epsilon-Cu₁₅Si₄ (111) surface / r²SCAN / CH₄ adsorption energy ΔE_ads in the molecular state from r2SCAN: -0.15 eV
Li2HfNb6O11 in P-3m1, (10-10) surface / r²SCAN / CH₄ adsorption energy ΔE_ads in the molecular state from r2SCAN: -0.38 eV
SrTiN₂ (001) surface in No. 129 / r²SCAN / CH₄ adsorption energy ΔE_ads in the molecular state from r2SCAN: -0.13 eV
Ca₅N₃ (100) surface in No. 12 / r²SCAN / CH₄ adsorption energy ΔE_ads in the molecular state from r2SCAN: -0.07 eV
HfNb₃O₆ (101̄1) surface in No. 148 / r²SCAN / CH₄ adsorption energy ΔE_ads in the molecular state from r2SCAN: -0.36 eV
Sr₂IrVO₆ (100) surface in No. 87 / r²SCAN / CH₄ adsorption energy ΔE_ads in the molecular state from r2SCAN: -0.33 eV
Y5Sn3 in P63/mcm, (10-10) surface / r²SCAN / CH₄ adsorption energy ΔE_ads in the molecular state from r2SCAN: -0.23 eV
Sr2Ti2Sb2OF2 in I4/mmm, (103) surface / r²SCAN / CH₄ adsorption energy ΔE_ads in the molecular state from r2SCAN: -0.22 eV
HfNiGe (210) surface in No. 62 / r²SCAN / CH₄ adsorption energy ΔE_ads in the molecular state from r2SCAN: -0.27 eV
LaB₂C₂ (001) surface in No. 127 / r²SCAN / CH₄ adsorption energy ΔE_ads in the molecular state from r2SCAN: -0.11 eV
MgAl₂SiN₄ (010) surface in No. 31 / r²SCAN / CH₄ adsorption energy ΔE_ads in the molecular state from r2SCAN: -0.21 eV
TiPtGa (0001) surface in No. 194 / r²SCAN / CH₄ adsorption energy ΔE_ads in the molecular state from r2SCAN: -0.21 eV